| formula | space group | case | functional | remark | result |
|---|---|---|---|---|---|
| gaseous SiH2I⁺ | - | singlet, cation of: iodosilyl radical | ωB97X-D3(BJ) | - | harmonic frequency 1 of 6 (lowest to highest) 472 1/cm; harmonic frequency 2 of 6 (lowest to highest) 567 1/cm; harmonic frequency 3 of 6 (lowest to highest) 666 1/cm; harmonic frequency 4 of 6 (lowest to highest) 946 1/cm; harmonic frequency 5 of 6 (lowest to highest) 2320 1/cm; harmonic frequency 6 of 6 (lowest to highest) 2367 1/cm |
| pair of neutral Ar and Fe atoms in vacuum | - | lowest-energy state found, zero impact parameter, as a function of c.m. collision energy | scalar-relativistic ωB97M-V | not checked against measurements | closest-approach distance at 1 eV 2.208 Å; closest-approach distance at 3 eV 1.824 Å; closest-approach distance at 10 eV 1.492 Å; closest-approach distance at 30 eV 1.209 Å; closest-approach distance at 100 eV 0.909 Å; closest-approach distance at 300 eV 0.694 Å |
| dissociation of adsorbed CH2CCHC into adsorbed CHCCHC and H on Co(0001) | - | - | optB88-vdW//rev-vdW-DF2 | not checked against measurements | Δ_rE for separately adsorbed species -0.33 eV |
| reaction SiCl2SiCl3* → SiCl3* + SiCl2* on Si-terminated tetragonal MoSi2(112) precovered with 7.3 N per nm² | - | in-plane cell area 1.24 nm² | harmonic transition-state theory on RPBE//rev-vdW-DF2 | the surface itself rearranges; the layer has a lower arrangement that the search missed; may include a further rebuilding of the surface; a lower path, on which other bonds change too, may exist | log10 of the forward rate constant in s⁻¹ at 200 °C -6.5; log10 of the forward rate constant in s⁻¹ at 300 °C -3.2; log10 of the forward rate constant in s⁻¹ at 400 °C -0.8 |
| third intermediate in the aqueous cleavage of the Si-O bond of Si(OSiH3)F2-OSiH3 (a cluster model of SiO2) by HF | - | 4 further explicit waters, etchant at 1 mol/L, associative path; at this point: adduct | B3LYP-D4/C-PCM | - | silicon–oxygen separation along the bond to the leaving group 1.903 Å |
| bare TiN(100) | - | reaction iPrOH → C3H7O* + H* (by C-H scission, with the H going to the surface's N; iPrOH = isopropanol), 1.16 nm² cell | optB88-vdW//r2SCAN+rVV10 | r2SCAN+rVV10 missed its lab check on barriers; its electronic state is in doubt | energy barrier with respect to the adsorbed state 1.34 eV; apparent barrier (transition state vs. separated reactants) 0.42 eV |
| the reaction CHCCHCHC* → CHCCH* + CHC* on N-terminated ε-TaN(10-11) | - | - | rev-vdW-DF2 | this method missed its lab check; the barrier may be far too high, as the path may not begin at the reactant's lowest pose | transition-state energy relative to the adsorbed reactant 1.29 eV |
| α-cristobalite SiO2(101) slab bearing 4.9 single silanols (≡Si-OH) per square nanometer of surface | - | band of the O-H stretch of weakly hydrogen-bonded OH bonded to Si (2 modes per cell) at the reacting site before the step O-H* + SiMe2(NMe2)2 → O-SiMe2(NMe2)* + HNMe2, in-plane cell area of 1.6 nm² | r2SCAN+rVV10 | such values missed their lab check in r2SCAN+rVV10 | ω_harm (intensity-weighted mean) 3697 1/cm; harmonic band position after H → D exchange 2693 1/cm |
| surface-hydroxylated α-Al2O3(0001) with bridge-bonded OH at an areal density of 15.3 nm⁻² | - | band of the antisymmetric Mo-F stretch of F bonded to Mo (4 modes per cell) at the reacting site before the step O-MoF5* + H2O → O-MoF4(OH)* + HF (earlier: MoF6 binds at O-H and loses F as HF), in-plane cell area of 1.4 nm² | PBEsol | such values missed their lab check in r2SCAN+rVV10; less sure, as it couples to atoms that were held | ω_harm (intensity-weighted mean) 603 1/cm |
| orthorhombic YGe3 | #63 | relaxed using the r2SCAN functional, c the shortest axis and b the longest | HSE06 + Boltzmann transport with a constant relaxation time | the same calculation in r2SCAN missed its lab check on Hall coefficients for a constant mean free path; so anisotropic that a polycrystal's value can lie far from the mean | weak-field ordinary Hall coefficient at 295 K with the magnetic field along the a axis -1.93 ×10⁻¹⁰ m³/C; ordinary low-field Hall coefficient R_H for B ∥ b at 295 K (negative for electrons) 0.309 ×10⁻¹⁰ m³/C; ordinary Hall resistivity per unit field ρ_H/B at 295 K for weak B along c (negative for electron-like conduction) 1.96 ×10⁻¹⁰ m³/C; orientationally averaged weak-field ordinary Hall coefficient at 295 K 0.113 ×10⁻¹⁰ m³/C |
| gaseous AsFCl2⁺ | - | doublet, cation of: dichlorofluoroarsine | ωB97X-D3(BJ) | - | ZPE 0.146 eV |
| rhombohedral IGZO | #160 | interstitial K atom (K_{i}) | HSE06 | - | d_NN(K–O) at q = +1 2.27 Å |
| vapor-phase ligand metathesis of CuCl with AlH(CH3)2 giving CuH and Al(CH3)2Cl | - | - | r2SCAN-D4//ωB97X-D3(BJ) | not checked against measurements | enthalpy change at 298 K from the separated reactants to the singlet activated complex of step 1 of 2 -142.5 kJ mol⁻¹ |
| an extra Ru atom in borophosphosilicate glass with three B and two P to 14 Si | - | mean over cells' lowest sites | PBEsol on r2SCAN geometries | not checked against measurements; the glass is a bond-switching model | (+2/+1) double donor level above the valence band 1.37 eV; (+1/0) donor level above the valence band 2.20 eV; (0/-1) acceptor level above the valence band 3.38 eV |
| process e⁻ + Mo(C6H6)2 → Mo(C6H6)⁻ + C6H6 (DEA, gas phase) | - | - | PBE0-D3(BJ)//ωB97X-D3(BJ) | not checked against measurements | thermochemical threshold at 0 K 2.96 eV |
| Cu2O(100) with 5.6 bridging OH per 100 Å² (model for the native oxide on copper) | - | tricarbonyl(trimethylenemethane)ruthenium adsorbed on a full inhibitor layer of bis(dimethylamino)dimethylsilane (bound by SiMe2(NMe2)2 + H* → SiC4H12N* + C2H7N; 1.4 per nm²), A = 1.43 nm² per cell | transition-state theory on r2SCAN+rVV10 | not checked against measurements; with estimated vibrations | Arrhenius activation energy of molecular desorption at 250 °C 0.60 eV; log10 of the desorption prefactor of the molecularly adsorbed species in s⁻¹ at 250 °C 17.6; log10 of the molecular desorption rate constant in s⁻¹ at 150 °C 10.4; log10 of the molecular desorption rate constant in s⁻¹ at 250 °C 11.8; log10 of the molecular desorption rate constant in s⁻¹ at 350 °C 12.7 |
| reaction CrO2(NH2)2(g) + e⁻ → CrO(NH2)2⁺(g) + O⁻(g) + e⁻ | - | - | ωB97M-V//ωB97X-D3(BJ) | not checked against measurements; unsure, as CCSD(T) disagrees; the double hybrid and the other functionals disagree; a structure keeps a stray imaginary mode | thermochemical threshold at 0 K 10.99 eV |
| an isolated pair of neutral Ar and As atoms | - | lowest electronic state found, classical scattering by the repulsive part of the potential, Ar striking As at rest, by laboratory energy | scalar-relativistic r2SCAN | not checked against measurements | S_n at 153 eV 268 eV Å²; S_n at 460 eV 463 eV Å²; S_n at 1533 eV 754 eV Å²; S_n at 4600 eV 1100 eV Å² |
| Cu3Sn | P63/mmc | r2SCAN structure | LAK + Boltzmann transport with a constant mean free path | not checked against measurements | orbital MR (B ⊥ I, Bλ = 100 T nm, three-axis average) 3.0 %; orbital MR (B ⊥ I, Bλ = 1000 T nm, three-axis average) 54 %; three-axis-averaged longitudinal orbital magnetoresistance at Bλ = 100 T·nm 1.5 %; three-axis-averaged longitudinal orbital magnetoresistance at Bλ = 1000 T·nm 26 % |
| gas-phase reaction CoEt(CO)4 → Co(CO)4 + Et | - | - | r2SCAN-D4//PBE0-D3(BJ) | - | BDE_298 154.2 kJ mol⁻¹ |
| Pca2_1 Hf0.5Zr0.5O2 (111) slab in vacuum (5 cation layers) | - | polarization along c, alternating Hf and Zr planes, 1 O per 45 Å² cell on each surface replaced by 2 Cl each | one-shot HSE06 on r2SCAN+rVV10 orbitals and geometries | not checked against measurements | parent bulk phase energy with the monoclinic (P21/c) bulk set to zero 66.1 meV per cation |
| Si40O40N18C10H14 model of amorphous SiOCN with 11 at.% hydrogen | - | reaction Si-N + H2 → Si-H + H-N of one molecule with one Si-N bond, for one 1.77 Å bond taken as typical, with N (3-fold coordinated by Si, at 107° and 122° to the bond) displaced from the attacked Si (coordinated to 1 O, 2 N and 1 C) | r2SCAN+rVV10 | barely checked against measurements; the glass is a bond-switching model; probably about 0.2 eV too low, to judge by coupled cluster on molecules; the attacked bond doesn't fully break | reaction barrier measured from the free molecule and the empty glass 2.49 eV; activation energy relative to the molecule's lowest-energy state next to the bond 1.15 eV |
| tetragonal P4mm BaTiO3(001) slab between two VN(001) contacts held at the same potential | - | 17 cation planes thick, ending in BaO, rock-salt VN strained to fit the film, abrupt single-domain model | spin-polarized r2SCAN+rVV10 on geometries relaxed without spin | the same calculation in r2SCAN+rVV10 missed its lab check; carriers spilled into the film in r2SCAN+rVV10, so barriers and fields reflect a pinned band edge, not the interface; includes any change in the interface's bonding | ΔΦ_B for electrons (P away from electrode − P toward electrode) -0.45 eV |
| amorphous In-Ga mixed oxide with a molar In-to-Ga ratio of 3:1 | - | Ga atom (neighbours O at 1.80, 1.85 and 1.87 Å; H at 1.61 Å; nearest metal In at 3.02 Å; 1.61 Å from the defect) at an O vacancy holding two H (charge 0; as two H on metals; the missing O was bonded to 1 In and 2 Ga; nearest metals Ga at 1.8 Å, In at 2.2 Å, Ga at 2.5 Å, Ga at 2.9 Å and Ga at 3.5 Å) | LAK ΔSCF on r2SCAN geometries | not checked against measurements; a learned potential made the glass | ΔBE(Ga 2p) relative to the Ga mean in the defect-free film 0.04 eV |